First-principles data

[PBEsol] aluminum niobium oxide AlNbO₄ (P2₁/c, #14), external pressure of 9 GPa (remark: doubtful): electron band mass = 1.08 m₀
[PBE] Sn₂Pb₃Se₂Te₃ (I4mm, #107), +1.5% [110] uniaxial strain (remark: doubtful: the gap is so narrow that the bands may be inverted): electron band mass = 0.48 m₀
[PBE] ZrLa₂N₂S₂ (P6̄m2, #187): electron band mass = 0.30 m₀
[PBEsol] Mg₂PBr (R3m, #160): electron band mass = 0.16 m₀
[PBEsol] sodium bismuth sulfide NaBiS₂ (I4₁/amd, #141), (001) plane strained biaxially by +2%: electron band mass = 0.15 m₀
[LDA] 2H-WS2 (P63/mmc): electron band mass = 0.48 m₀
[PBEsol] SiCO₄ (C222₁, #20), -1.2% [001] uniaxial strain: electron band mass = 0.57 m₀
[LDA] Sn₂F₃I (Cmcm, #63), uniaxially strained by +1% along [100], zero transverse strain (remark: doubtful: the result may have an error that comes from the set-up or the analysis): electron band mass = 0.36 m₀
[r2SCAN] Mg2CdCaO4 (Cm): electron band mass = 0.35 m₀
[PBEsol] barium strontium titanium oxide BaSrTi₂O₆ (P4mm, #99), +0.8% [110] uniaxial strain: electron band mass = 0.57 m₀
[optB88-vdW] Ga2Al2PAs3 (P-4m2), -0.5% biaxial strain in the (001) plane: electron band mass = 0.11 m₀
[r2SCAN] zinc chromium sulfide ZnCr₂S₄ (Fd3̄m, #227), using the CdCr₂S₄ cell parameters: electron band mass = 0.31 m₀
[mBJ] barium titanium lead oxide Ba₃Ti₂PbO₉ (Amm2, #38), external pressure of 8 GPa: electron band mass = 0.45 m₀
[PBEsol] cadmium zinc selenide CdZn₂Se₃ (P3m1, #156): electron band mass = 0.07 m₀
[PBEsol] PbGeSi₄N₈ (Pm, #6): electron band mass = 0.51 m₀
[PBE+D3(BJ)] orthorhombic HgO (remark: doubtful): electron band mass = 1.25 m₀